First-principles data

amorphous mixed oxide of indium, gallium and zinc in the atomic proportions 1:4:1, O atom (bonded to 3 Ga; 3.33 Å from the defect) at an O vacancy (charge +2; the missing O was bonded to 1 In and 2 Ga; nearest metals Ga at 2.6 Å, In at 2.6 Å, Ga at 2.8 Å, Ga at 3.0 Å and Ga at 3.2 Å) by LAK on r²SCAN geometries (remark: such values missed their lab check; a learned potential made the glass) -> nuclear quadrupole coupling constant C_Q of ¹⁷O 3.95 MHz
amorphous mixed oxide of indium, gallium and zinc in the atomic proportions 3:1:1, O atom (bonded to 3 In and 2 Zn; to 3 In and 1 Zn without the defect; 3.70 Å from the defect) at an O vacancy holding one H (charge -1; as H on metal; the missing O was bonded to 2 In and 1 Ga; nearest metals In at 2.0 Å, Ga at 2.2 Å, In at 2.3 Å, In at 3.4 Å and Ga at 3.6 Å) by HSE06 on r²SCAN geometries (remark: such values missed their lab check; a learned potential made the glass; metals trap two of the electrons, and in HSE06 such forms are almost never as stable as charge +1) -> nuclear quadrupole coupling constant C_Q of ¹⁷O -2.42 MHz
amorphous gallium-zinc oxide (1:1 Ga:Zn), O atom (bonded to 3 Ga; 2.88 Å from the defect) at an O vacancy holding two H (charge +2; as one H on metal and a hydroxyl; the missing O was bonded to 2 Ga and 1 Zn; nearest metals Ga at 1.8 Å, Zn at 2.2 Å, Ga at 2.9 Å, Zn at 3.1 Å and Ga at 3.2 Å) by LAK on r²SCAN geometries (remark: such values missed their lab check; a learned potential made the glass) -> nuclear quadrupole coupling constant C_Q of ¹⁷O 5.19 MHz
amorphous gallium-zinc oxide (5:1 Ga:Zn), O atom (bonded to 3 Ga at 1.82 to 1.93 Å), no defects, quench #7 by HSE06 on r²SCAN geometries (remark: such values missed their lab check; a learned potential made the glass) -> nuclear quadrupole coupling constant C_Q of ¹⁷O 6.55 MHz
amorphous gallium-zinc oxide (2:1 Ga:Zn), O atom (bonded to 3 Zn; 3.62 Å from the defect) at interstitial H (charge +1; as a hydroxyl; nearest metals Zn at 2.4 Å, Ga at 2.4 Å, Ga at 2.5 Å, Zn at 2.6 Å and Ga at 2.7 Å) by HSE06 on r²SCAN geometries (remark: such values missed their lab check; a learned potential made the glass) -> nuclear quadrupole coupling constant C_Q of ¹⁷O 5.22 MHz
amorphous mixed oxide of indium, gallium and zinc in the atomic proportions 1:1:4, O atom (bonded to 2 Ga and 2 Zn at 1.91 to 2.10 Å), no defects, quench #6 by HSE06 on r²SCAN geometries (remark: such values missed their lab check; a learned potential made the glass) -> nuclear quadrupole coupling constant C_Q of ¹⁷O 1.75 MHz
amorphous In-Ga oxide (In:Ga = 2:1), O atom (bonded to 2 In and 1 Ga; to 2 In and 2 Ga without the defect; 3.24 Å from the defect) at an O vacancy (charge 0; the missing O was bonded to 1 In and 2 Ga; nearest metals In at 1.8 Å, Ga at 1.8 Å, Ga at 2.7 Å, Ga at 3.0 Å and In at 3.6 Å) by HSE06 on r²SCAN geometries (remark: such values missed their lab check; a learned potential made the glass; the structure isn't a minimum in HSE06; it may ionize in a larger cell) -> nuclear quadrupole coupling constant C_Q of ¹⁷O 4.08 MHz
amorphous mixed oxide of indium, gallium and zinc in the atomic proportions 5:1:6, O atom (bonded to 1 In and 3 Zn at 1.93 to 2.15 Å), no defects, quench #6 by HSE06 on r²SCAN geometries (remark: such values missed their lab check; a learned potential made the glass) -> nuclear quadrupole coupling constant C_Q of ¹⁷O -1.83 MHz
amorphous In2O3, O atom (bonded to 4 In; 2.85 Å from the defect) at interstitial H (charge -1; as H on metal; nearest metals In at 2.1 Å, In at 2.2 Å, In at 2.4 Å, In at 2.5 Å and In at 3.2 Å) by r2SCAN meta-GGA (remark: such values missed their lab check; a learned potential made the glass; usually not the lowest form at this charge; includes a lasting rearrangement of the glass) -> nuclear quadrupole coupling constant C_Q of ¹⁷O 1.84 MHz, quadrupolar asymmetry 0.65
amorphous mixed oxide of indium, gallium and zinc in the atomic proportions 1:3:6, O atom (bonded to 1 In, 2 Ga and 1 Zn; 3.03 Å from the defect) at an O vacancy holding one H (charge -1; as H on metal; the missing O was bonded to 2 Ga and 1 Zn; nearest metals Ga at 1.7 Å, Zn at 1.9 Å, Ga at 2.5 Å, Zn at 3.2 Å and Ga at 3.3 Å) by r2SCAN meta-GGA (remark: such values missed their lab check; a learned potential made the glass; it may ionize in a larger cell; metals trap two of the electrons, and in HSE06 such forms are almost never as stable as charge +1) -> nuclear quadrupole coupling constant C_Q of ¹⁷O -4.17 MHz, quadrupolar asymmetry 0.80
amorphous indium-gallium oxide (1:5 In:Ga), O atom (bonded to 3 Ga; 2.87 Å from the defect) at an O vacancy (charge 0; the missing O was bonded to 3 Ga; nearest metals Ga at 1.4 Å, Ga at 1.8 Å, Ga at 2.2 Å, Ga at 3.4 Å and Ga at 3.4 Å) by r2SCAN meta-GGA (remark: such values missed their lab check; a learned potential made the glass) -> nuclear quadrupole coupling constant C_Q of ¹⁷O 5.97 MHz, quadrupolar asymmetry 0.39
amorphous indium-zinc oxide (1:2 In:Zn), O atom (bonded to 2 In and 2 Zn at 1.94 to 2.18 Å), no defects, quench #7 by r2SCAN meta-GGA (remark: such values missed their lab check; a learned potential made the glass) -> nuclear quadrupole coupling constant C_Q of ¹⁷O -2.16 MHz, quadrupolar asymmetry 0.44
amorphous indium-zinc oxide (5:1 In:Zn), O atom (bonded to 3 In at 2.07 to 2.10 Å), no defects, quench #6 by r2SCAN meta-GGA (remark: such values missed their lab check; a learned potential made the glass) -> nuclear quadrupole coupling constant C_Q of ¹⁷O 4.77 MHz, quadrupolar asymmetry 0.30
amorphous gallium-zinc oxide (1:2 Ga:Zn), O atom (bonded to 1 Ga and 2 Zn; 2.93 Å from the defect) at an O vacancy holding one H (charge +1; as H on metal; the missing O was bonded to 1 Ga and 2 Zn; nearest metals Ga at 1.8 Å, Zn at 1.9 Å, Zn at 2.4 Å, Zn at 3.3 Å and Zn at 3.4 Å) by HSE06 on r²SCAN geometries (remark: such values missed their lab check; a learned potential made the glass; the sign means little, as η is near 1) -> nuclear quadrupole coupling constant C_Q of ¹⁷O 3.85 MHz
amorphous mixed oxide of indium, gallium and zinc in the atomic proportions 4:1:1, O atom (bonded to 3 In and 1 Zn; to 2 In and 1 Zn without the defect; 3.06 Å from the defect) at an O vacancy with one H 4.0 Å away (charge -1; as H on metal; the missing O was bonded to 4 In; the metals nearest to the vacant site are In at 1.7 Å, In at 1.9 Å, In at 2.0 Å, Zn at 3.7 Å and Ga at 3.8 Å) by HSE06 on r²SCAN geometries (remark: such values missed their lab check; a learned potential made the glass; metals trap two of the electrons, and in HSE06 such forms are almost never as stable as charge +1) -> nuclear quadrupole coupling constant C_Q of ¹⁷O 3.47 MHz
amorphous indium-zinc oxide (1:5 In:Zn), O atom (bonded to 5 Zn; 3.41 Å from the defect) at an O vacancy with one H 2.3 Å away (charge -1; as H on metal; the missing O was bonded to 1 In and 4 Zn; the metals nearest to the vacant site are Zn at 1.5 Å, Zn at 1.7 Å, Zn at 2.0 Å, Zn at 2.4 Å and In at 2.4 Å) by LAK on r²SCAN geometries (remark: such values missed their lab check; a learned potential made the glass; it may ionize in a larger cell; metals trap two of the electrons, and in HSE06 such forms are almost never as stable as charge +1) -> nuclear quadrupole coupling constant C_Q of ¹⁷O -0.86 MHz
amorphous indium-gallium oxide (1:2 In:Ga), O atom (bonded to 1 In and 2 Ga at 1.83 to 2.16 Å), no defects, quench #5 by r2SCAN meta-GGA (remark: such values missed their lab check; a learned potential made the glass) -> nuclear quadrupole coupling constant C_Q of ¹⁷O 4.76 MHz, quadrupolar asymmetry 0.63
InGaZnO₄ quenched into the amorphous state at 270 K ps⁻¹, O atom (bonded to 1 In and 2 Ga; 3.00 Å from the defect) at interstitial H (charge +1; as a hydroxyl; nearest metals Ga at 2.4 Å, Zn at 2.5 Å, Ga at 3.2 Å, Ga at 3.3 Å and In at 3.4 Å) by HSE06 on r²SCAN geometries (remark: such values missed their lab check; a learned potential made the glass) -> nuclear quadrupole coupling constant C_Q of ¹⁷O 5.85 MHz
amorphous mixed oxide of indium, gallium and zinc in the atomic proportions 10:1:1, O atom (bonded to 3 In and 1 Zn; 3.25 Å from the defect) at an O vacancy holding two H (charge 0; as two H on metals; the missing O was bonded to 2 In and 1 Ga; nearest metals In at 1.8 Å, In at 2.1 Å, Ga at 2.9 Å, In at 3.2 Å and In at 3.5 Å) by r2SCAN meta-GGA (remark: such values missed their lab check; a learned potential made the glass) -> nuclear quadrupole coupling constant C_Q of ¹⁷O -1.90 MHz, quadrupolar asymmetry 0.47
amorphous mixed oxide of indium, gallium and zinc in the atomic proportions 2:1:2, O atom (bonded to 1 Ga and 3 Zn at 1.88 to 2.06 Å), no defects, quench #5 by r2SCAN meta-GGA (remark: such values missed their lab check; a learned potential made the glass; the sign means little, as η is near 1) -> nuclear quadrupole coupling constant C_Q of ¹⁷O 3.04 MHz, quadrupolar asymmetry 0.95
amorphous In-Ga-Zn oxide (In:Ga:Zn = 2:3:1), O atom (bonded to 2 Ga and 1 Zn; 3.19 Å from the defect) at an O vacancy (charge +2; the missing O was bonded to 2 Ga and 1 Zn; nearest metals Ga at 1.7 Å, Ga at 2.3 Å, Zn at 2.5 Å, Ga at 3.4 Å and Zn at 3.7 Å) by LAK on r²SCAN geometries (remark: such values missed their lab check; a learned potential made the glass; includes a lasting rearrangement of the glass) -> nuclear quadrupole coupling constant C_Q of ¹⁷O 5.36 MHz
amorphous mixed oxide of indium, gallium and zinc in the atomic proportions 3:2:1, O atom (bonded to 4 In; 3.08 Å from the defect) at an O vacancy holding one H (charge -1; as H on metal; the missing O was bonded to 2 In and 1 Ga; nearest metals In at 1.9 Å, In at 2.1 Å, Ga at 2.4 Å, Ga at 3.3 Å and Ga at 3.4 Å) by r2SCAN meta-GGA (remark: such values missed their lab check; a learned potential made the glass; it may ionize in a larger cell; metals trap two of the electrons, and in HSE06 such forms are almost never as stable as charge +1; the sign means little, as η is near 1) -> nuclear quadrupole coupling constant C_Q of ¹⁷O 1.37 MHz, quadrupolar asymmetry 0.97
amorphous In-Ga-Zn oxide (In:Ga:Zn = 2:1:3), O atom (bonded to 1 In, 1 Ga and 1 Zn at 1.81 to 2.12 Å), defect-free, quenched sample 7 by r2SCAN meta-GGA (remark: such values missed their lab check; a learned potential made the glass) -> nuclear quadrupole coupling constant C_Q of ¹⁷O 5.52 MHz, quadrupolar asymmetry 0.34
amorphous mixed oxide of indium, gallium and zinc in the atomic proportions 1:2:1, O atom (bonded to 1 In, 1 Ga and 1 Zn at 1.84 to 2.05 Å), no defects, quench #6 by HSE06 on r²SCAN geometries (remark: such values missed their lab check; a learned potential made the glass) -> nuclear quadrupole coupling constant C_Q of ¹⁷O 5.53 MHz
amorphous mixed oxide of indium, gallium and zinc in the atomic proportions 5:1:3, O atom (bonded to 4 In; to 3 In without the defect; 2.97 Å from the defect) at an O vacancy holding one H (charge -1; as H on metal; the missing O was bonded to 2 In and 2 Zn; nearest metals In at 1.7 Å, In at 2.0 Å, Zn at 2.3 Å, Zn at 2.9 Å and Ga at 3.6 Å) by r2SCAN meta-GGA (remark: such values missed their lab check; a learned potential made the glass; it may ionize in a larger cell; metals trap two of the electrons, and in HSE06 such forms are almost never as stable as charge +1) -> nuclear quadrupole coupling constant C_Q of ¹⁷O 1.67 MHz, quadrupolar asymmetry 0.61
amorphous gallium-zinc oxide (1:5 Ga:Zn), O atom (of a hydroxyl; neighbours Ga at 1.85 Å (which has 4 O), Zn at 1.93 Å (4 O); H at 1.012 Å; 1.01 Å from the defect) at interstitial H (charge -1; as a hydroxyl; nearest metals Ga at 2.2 Å, Ga at 2.5 Å, Zn at 2.6 Å, Zn at 2.6 Å and Zn at 2.9 Å) by HSE06 on r²SCAN geometries (remark: such values missed their lab check; a learned potential made the glass; it may ionize in a larger cell; metals trap two of the electrons, and in HSE06 such forms are almost never as stable as charge +1) -> nuclear quadrupole coupling constant C_Q of ¹⁷O 5.19 MHz, quadrupolar asymmetry 0.54
a-Ga₂O₃, O atom (bonded to 3 Ga; 2.76 Å from the defect) at an O vacancy holding one H (charge -1; as H on metal; the missing O was bonded to 3 Ga; nearest metals Ga at 1.9 Å, Ga at 1.9 Å, Ga at 2.0 Å, Ga at 2.6 Å and Ga at 3.2 Å) by r2SCAN meta-GGA (remark: such values missed their lab check; a learned potential made the glass; metals trap two of the electrons) -> nuclear quadrupole coupling constant C_Q of ¹⁷O 5.72 MHz, quadrupolar asymmetry 0.48
amorphous indium-gallium oxide (1:1 In:Ga), O atom (bonded to 1 In and 3 Ga at 1.97 to 2.51 Å), no defects, quench #8 by r2SCAN meta-GGA (remark: such values missed their lab check; a learned potential made the glass) -> nuclear quadrupole coupling constant C_Q of ¹⁷O 3.98 MHz, quadrupolar asymmetry 0.88
amorphous mixed oxide of indium, gallium and zinc in the atomic proportions 1:1:2, O atom (bonded to 2 In, 1 Ga and 1 Zn at 1.89 to 2.27 Å), no defects, quench #8 by r2SCAN meta-GGA (remark: such values missed their lab check; a learned potential made the glass) -> nuclear quadrupole coupling constant C_Q of ¹⁷O -2.74 MHz, quadrupolar asymmetry 0.53
amorphous indium-gallium oxide (3:1 In:Ga), O atom (bonded to 2 In and 1 Ga; to 3 In and 1 Ga without the defect; 3.39 Å from the defect) at interstitial H (charge +1; as a hydroxyl; nearest metals Ga at 2.4 Å, In at 2.6 Å, In at 2.7 Å, In at 2.8 Å and In at 3.1 Å) by r2SCAN meta-GGA (remark: such values missed their lab check; a learned potential made the glass) -> nuclear quadrupole coupling constant C_Q of ¹⁷O 3.14 MHz, quadrupolar asymmetry 0.31